F-43m AlAs(110) on I4/mmm RbAgO(100) | r2SCAN+rVV10 with HSE06 band edges | VBM of the film relative to the substrate: 0.94 eV | CBM of the film relative to the substrate: 0.04 eV